Simulation summary

According to DFT-LDA, rock salt-type GaN:Sc (33.3% of cations) (stress-free, one quasi-random Ga32Sc16N48 cell) (remark: the same calculation in r2SCAN+rVV10 missed its lab check) has an energy difference from the wurtzite phase, E − E$_{wurtzite}$ of 321.0 meV per formula unit.
At the DFT-LDA level, rock salt AlN with Y on 8.33% of the cation sites (stress-free, one quasi-random Al44Y4N48 cell) (remark: the same calculation in r2SCAN+rVV10 missed its lab check) shows an energy difference from the wurtzite phase, E − E$_{wurtzite}$ of 255.2 meV per formula unit.
According to r²SCAN, zinc blende Al0.75Sc0.25N with compensating vacancies on 4.17% of the cation sites and compensating vacancies on 4.17% of the N sites (stress-free, one quasi-random Al34Sc12N46 cell) (remark: not checked against measurements) has an energy difference from the wurtzite phase, E − E$_{wurtzite}$ of 114.5 meV per formula unit.
At the r²SCAN level, zinc blende GaN with Sr on 8.33% of the cation sites and Zr on 8.33% of the cation sites (stress-free, one quasi-random Ga40Sr4Zr4N48 cell) (remark: not checked against measurements) shows an energy difference from the wurtzite phase, E − E$_{wurtzite}$ of 29.7 meV per formula unit.
At the GGA-PBEsol level, zinc blende Zn0.67Mg0.33O with uncompensated vacancies on 6.25% of the O sites (stress-free, one quasi-random Zn32Mg16O45 cell) (remark: not checked against measurements) shows an energy difference from the wurtzite phase, E − E$_{wurtzite}$ of 24.6 meV per formula unit.
According to GGA-PBEsol, cubic zinc-blende GaN with 25% of the cations substituted by Mg and 25% by Zr (stress-free, one quasi-random Ga24Mg12Zr12N48 cell) (remark: not checked against measurements) has an energy difference from the wurtzite phase, E − E$_{wurtzite}$ of 60.4 meV per formula unit.
At the HSE06 on r²SCAN+rVV10 geometries level, zinc-blende GaN doped with 18.8% Be on the cation sublattice and compensated by 6.25% vacancies on the N sublattice (stress-free, one quasi-random Ga39Be9N45 cell) (remark: not checked against measurements) shows an energy difference from the wurtzite phase, E − E$_{wurtzite}$ of 54.1 meV per formula unit.
According to DFT-LDA, zinc blende AlN with In on 25% of the cation sites (stress-free, one quasi-random Al36In12N48 cell) (remark: not checked against measurements) has an energy difference from the wurtzite phase, E − E$_{wurtzite}$ of 30.8 meV per formula unit.
At the HSE06 on r²SCAN+rVV10 geometries level, cubic zinc-blende AlN with 8.33% of the cations substituted by Zn and 8.33% by Hf (stress-free, one quasi-random Al40Zn4Hf4N48 cell) (remark: not checked against measurements) shows an energy difference from the wurtzite phase, E − E$_{wurtzite}$ of 44.6 meV per formula unit.
According to HSE06 on r²SCAN+rVV10 geometries, layered hexagonal (held flat) GaN with Hf on 18.8% of the cation sites and compensating vacancies on 6.25% of the cation sites (stress-free, one quasi-random Ga36Hf9N48 cell) (remark: not checked against measurements) has an energy difference from the wurtzite phase, E − E$_{wurtzite}$ of 234.6 meV per formula unit.
According to r²SCAN, rock salt-type AlN:B (8.33% of cations) (stress-free, one quasi-random Al44B4N48 cell) (remark: the same calculation in r2SCAN+rVV10 missed its lab check) has an energy difference from the wurtzite phase, E − E$_{wurtzite}$ of 411.7 meV per formula unit.
At the DFT-LDA level, zinc blende Ga0.75Sc0.25N with Al on 16.7% of the cation sites (stress-free, one quasi-random Ga28Sc12Al8N48 cell) (remark: not checked against measurements) shows an energy difference from the wurtzite phase, E − E$_{wurtzite}$ of 50.4 meV per formula unit.
At the DFT-LDA level, layered hexagonal GaN co-doped with 4.17 cat% Mg and 4.17 cat% Si, held flat (stress-free, one quasi-random Ga44Mg2Si2N48 cell) (remark: not checked against measurements) shows an energy difference from the wurtzite phase, E − E$_{wurtzite}$ of 466.7 meV per formula unit.
At the GGA-PBEsol level, layered hexagonal (held flat) AlN with Mg on 12.5% of the cation sites and Si on 12.5% of the cation sites (stress-free, one quasi-random Al36Mg6Si6N48 cell) (remark: not checked against measurements) shows an energy difference from the wurtzite phase, E − E$_{wurtzite}$ of 184.8 meV per formula unit.
At the r²SCAN+rVV10 level, rock salt-type Al$_{0.67}$Sc$_{0.33}$N:Gd (2.08% of cations) (stress-free, one quasi-random Al31Sc16GdN48 cell) (remark: this method missed its lab check) shows an energy difference from the wurtzite phase, E − E$_{wurtzite}$ of 124.7 meV per formula unit.
At the HSE06 on r²SCAN+rVV10 geometries level, rock salt-type AlN:B (4.17% of cations) (stress-free, one quasi-random Al46B2N48 cell) (remark: the same calculation in r2SCAN+rVV10 missed its lab check) shows an energy difference from the wurtzite phase, E − E$_{wurtzite}$ of 341.9 meV per formula unit.
According to DFT-LDA, GaN:Nd (16.7 cat%), layered hexagonal structure with the layers fixed flat (stress-free, one quasi-random Ga40Nd8N48 cell) (remark: not checked against measurements) has an energy difference from the wurtzite phase, E − E$_{wurtzite}$ of 382.1 meV per formula unit.
At the DFT-LDA level, layered hexagonal (held flat) GaN with Lu on 41.7% of the cation sites (stress-free, one quasi-random Ga28Lu20N48 cell) (remark: not checked against measurements) shows an energy difference from the wurtzite phase, E − E$_{wurtzite}$ of 163.6 meV per formula unit.
According to r²SCAN, cubic rocksalt (B1) GaN with zinc and niobium substituting 16.7% and 8.33% of the cations, respectively (stress-free, one quasi-random Ga36Zn8Nb4N48 cell) (remark: the same calculation in r2SCAN+rVV10 missed its lab check) has an energy difference from the wurtzite phase, E − E$_{wurtzite}$ of 739.9 meV per formula unit.
At the GGA-PBEsol level, zincblende AlN with 16.7% Sc cation substitution (stress-free, one quasi-random Al40Sc8N48 cell) (remark: not checked against measurements) shows an energy difference from the wurtzite phase, E − E$_{wurtzite}$ of 70.7 meV per formula unit.
At the DFT-LDA level, Ga$_{0.75}$Sc$_{0.25}$N:B (12.5 cat%), layered hexagonal structure with the layers fixed flat (stress-free, one quasi-random Ga30Sc12B6N48 cell) (remark: not checked against measurements) shows an energy difference from the wurtzite phase, E − E$_{wurtzite}$ of 228.9 meV per formula unit.
At the GGA-PBEsol level, AlN:In (50 cat%), layered hexagonal structure with the layers fixed flat (stress-free, one quasi-random Al24In24N48 cell) (remark: not checked against measurements) shows an energy difference from the wurtzite phase, E − E$_{wurtzite}$ of 314.0 meV per formula unit.
At the r²SCAN+rVV10 level, rocksalt GaN co-doped with 2.08% Be on the cation sublattice and 2.08% O on the anion sublattice (stress-free, one quasi-random Ga47BeN47O cell) (remark: this method missed its lab check) shows an energy difference from the wurtzite phase, E − E$_{wurtzite}$ of 877.5 meV per formula unit.
At the DFT-LDA level, cubic rocksalt (B1) AlN with zinc and silicon substituting 12.5% and 12.5% of the cations, respectively (stress-free, one quasi-random Al36Zn6Si6N48 cell) (remark: the same calculation in r2SCAN+rVV10 missed its lab check) shows an energy difference from the wurtzite phase, E − E$_{wurtzite}$ of 323.1 meV per formula unit.
At the HSE06 on r²SCAN+rVV10 geometries level, layered hexagonal GaN, held flat, with Hf substituted on 6.25% of cation sites and 2.08% of cation sites left vacant for charge compensation (stress-free, one quasi-random Ga44Hf3N48 cell) (remark: not checked against measurements) shows an energy difference from the wurtzite phase, E − E$_{wurtzite}$ of 382.2 meV per formula unit.
At the DFT-LDA level, rock salt AlN with Zn on 8.33% of the cation sites and Si on 8.33% of the cation sites (stress-free, one quasi-random Al40Zn4Si4N48 cell) (remark: the same calculation in r2SCAN+rVV10 missed its lab check) shows an energy difference from the wurtzite phase, E − E$_{wurtzite}$ of 275.4 meV per formula unit.
At the DFT-LDA level, zinc blende Al0.67Sc0.33N with Gd on 12.5% of the cation sites (stress-free, one quasi-random Al26Sc16Gd6N48 cell) (remark: not checked against measurements) shows an energy difference from the wurtzite phase, E − E$_{wurtzite}$ of 141.8 meV per formula unit.
At the r²SCAN+rVV10 level, layered hexagonal (held flat) GaN with Mg on 8.33% of the cation sites and Nb on 4.17% of the cation sites (stress-free, one quasi-random Ga42Mg4Nb2N48 cell) (remark: not checked against measurements) shows an energy difference from the wurtzite phase, E − E$_{wurtzite}$ of 389.0 meV per formula unit.
According to r²SCAN, rocksalt Al$_{0.67}$Sc$_{0.33}$N co-doped with 2.08% Be on the cation sublattice and 2.08% O on the anion sublattice (stress-free, one quasi-random Al31Sc16BeN47O cell) (remark: the same calculation in r2SCAN+rVV10 missed its lab check) has an energy difference from the wurtzite phase, E − E$_{wurtzite}$ of 152.8 meV per formula unit.
At the r²SCAN+rVV10 level, zincblende GaN with 8.33% Er cation substitution (stress-free, one quasi-random Ga44Er4N48 cell) (remark: not checked against measurements) shows an energy difference from the wurtzite phase, E − E$_{wurtzite}$ of 24.8 meV per formula unit.
At the DFT-LDA level, layered hexagonal AlN co-doped with 4.17 cat% Li and 8.33 cat% Ti, held flat (stress-free, one quasi-random Al42Ti4Li2N48 cell) (remark: not checked against measurements) shows an energy difference from the wurtzite phase, E − E$_{wurtzite}$ of 97.2 meV per formula unit.
At the r²SCAN+rVV10 level, cubic rocksalt (B1) AlN with zinc and titanium substituting 8.33% and 8.33% of the cations, respectively (stress-free, one quasi-random Al40Zn4Ti4N48 cell) (remark: this method missed its lab check) shows an energy difference from the wurtzite phase, E − E$_{wurtzite}$ of 268.6 meV per formula unit.